Within r²SCAN, Ta6InSn in Pm-3 (remark: doubtful: the cell and its end members may not have kept one structure) is found to have an energy of mixing from Ta3Sn and Ta3In in the Pm-3n structure of 3.889 meV/atom.